First-principles data

| formula | symmetry | system | method | remark | result |
|---|---|---|---|---|---|
| a single Mo adatom on Ru(0001) with Mg in a quarter of its top layer | - | - | PBEsol | the added element's arrangement is assumed | distance to the nearest Ru atom (at the easiest hop's saddle) 2.15 Å; height above the clean surface's outermost atom (at the easiest hop's saddle) 1.11 Å; Bader charge (at the easiest hop's saddle) 0.13 e; magnitude of its Hirshfeld spin moment (at the easiest hop's saddle) 0.00 μB |
| P42/nmc ZrO$_{2}$ containing 6.25 cation% Al, 6.25 cation% Sc and compensating vacancies on 3.12% of O sites | - | zero stress, one Zr$_{28}$Al$_{2}$Sc$_{2}$O$_{62}$ special quasirandom structure (SQS) | HSE06 on r2SCAN+rVV10 geometries | not checked against measurements; a more distorted form of the stress-free polar phase is lower; the tetragonal cell is distorted, and is tetragonal only on average | highest filled level relative to the polar Pca21 phase's (aligned at the anions) -0.06 eV; lowest empty level relative to the polar Pca21 phase's (aligned at the anions) 0.17 eV |
| Hf$_{0.5}$Zr$_{0.5}$O$_{2}$ with the monoclinic P21/c structure, Ba acceptors on 3.12% of the cation sublattice, O-site vacancies (1.56%) providing charge compensation | - | Zr$_{16}$Hf$_{15}$BaO$_{63}$ SQS supercell, one configuration, matched to the polar phase's (001) plane at -1% biaxial strain, own lowest-energy orientation | r2SCAN+rVV10 | - | effective coordination number of O 3.3; mean bond length of O 2.123 Å |
| arsenic(III) selenide | C2/m, no. 12 | Ru$_{\mathrm{As}}$, 4i Wyckoff site, 6 Se neighbours, mean distance 2.68 Å | HSE06 | this charge state isn't settled | distance from the Ru atom to its nearest neighbour, Se (charge +2) 2.40 Å; displacement of the Ru atom from the lattice site (charge +2) 0.09 Å; distance from the Ru atom to its nearest neighbour, Se (charge +1) 2.47 Å; displacement of the Ru atom from the lattice site (charge +1) 0.16 Å; distance from the Ru atom to its nearest neighbour, Se (charge 0) 2.49 Å; displacement of the Ru atom from the lattice site (charge 0) 0.19 Å |
| β-Si$_{3}$N$_{4}$(0001) covered with NH$_{2}$ (6.0 nm⁻²) and NH (6.0 nm⁻²) | - | band of the antisymmetric N-C stretch of CH3 bonded to N (mixed with the skeletal bend at Hf bonded to five N; rock of CH3 bonded to N; 2 modes per cell) at the reacting site after the step N-H* + Hf(NMe2)4 → N-Hf(NMe2)3* + HNMe2, A$_{cell}$ = 1.5 nm² | r2SCAN+rVV10 | such values missed their lab check in r2SCAN+rVV10; the product may have lower forms | harmonic wavenumber (intensity-weighted mean) 1169 cm-1 |
| the gas-phase dissociation Mo(O)Et → MoEt + O | - | - | ωB97M-V//ωB97X-D3(BJ) | not checked against measurements | bond dissociation energy at 0 K 6.04 eV |
| Mo$_{3}$Al | Pm$\bar{3}$n, no. 223 | free-standing (111) slab, 0.75 nm thick,, 11 atomic layers, Al-terminated on both sides, T = 300 K, transport along [10$\bar{1}$] | RPBE on rescaled r2SCAN geometries | not checked against measurements | ballistic conductance per width (Fermi level shifted by -0.2 eV) 2.69 G₀/nm; ballistic conductance per width (Fermi level shifted by -0.1 eV) 2.26 G₀/nm; ballistic conductance per width (Fermi level shifted by +0.1 eV) 3.08 G₀/nm; ballistic conductance per width (Fermi level shifted by +0.2 eV) 2.69 G₀/nm |
| amorphous HfO$_{2}$ with a surface OH density of 6.7 nm⁻² | - | Hf atom (bonded to 4 F, and to 3 O of the surface) of intact adsorbed HfF4, coverage 0.84 × 10¹⁴ cm⁻² | r2SCAN on r2SCAN+rVV10 geometries | one small patch, and a learned potential made the glass | Bader charge of Hf (ground state) 2.75 e; Bader charge of Hf (with the core hole, counting its charge) 2.93 e; adsorbate's gain of Bader electrons with the core hole (which overstates the charge transfer) 0.50 |
| H-terminated Ge(110) | - | reaction Si2H6(g) + H* → SiH3* + SiH4(g) (exchange with a surface group; the molecule's Si atom gives one of its own H atoms to the leaving group, and takes the surface's) at a surface Ge atom, lateral cell area of 1.36 nm² | HSE06-D3(BJ)//r2SCAN+rVV10 | not checked against measurements | adsorption energy before reaction (negative if bound) -0.36 eV; reaction energy (from the separated reactants to the separated products) -0.44 eV; reaction energy (from the separated reactants to the adsorbed products, before desorption) -0.67 eV; desorption energy of the gaseous product 0.22 eV |
| low quartz (silicon(IV) oxide) | - | V$_{\mathrm{Si}}$-P$_{\mathrm{Si}}$ associate, charge 0, spin 1/2, about C1 symmetry, nucleus: O with 2 Si at 1.67 Å, part of the defect, 2.86 Å from the atom with the most spin | r2SCAN on HSE06 geometries | - | quadrupole coupling eQVzz/h of ¹⁷O -7.75 MHz; net spin on the atom (in its Voronoi cell) -0.001 electrons |
| O-enriched TiN(001)/monoclinic ZrO$_{2}$(010)/TiN(001) heterostructure (O excess of 5.5 nm⁻²) | - | Ti atom (bonded to 1 O at 1.98 Å and 5 N at 2.04 to 2.20 Å; 3.1 Å from the defect's centre; in the electrode's outer plane) at C on O's site (0.8 Å outside the electrode's outer plane) in a stack | PBEsol ΔSCF on r2SCAN geometries | atoms' shifts narrowly missed their lab check; one small model of the interface; includes a wider rearrangement of the stack; atoms move off their sites | core-level Ti 2p binding-energy shift (relative to the same atom without the defect) -0.61 eV; initial-state part of the Ti 2p shift (relative to the same atom without the defect) -0.61 eV; final-state (screening) part of the Ti 2p shift (relative to the same atom without the defect) 0.00 eV |
| gaseous AsEt | - | name: ethylarsenic | ωB97M-V//ωB97X-D3(BJ) | - | change in the cation's energy on relaxing from the neutral's geometry -0.12 eV; change in the anion's energy on relaxing from the neutral's geometry -0.03 eV |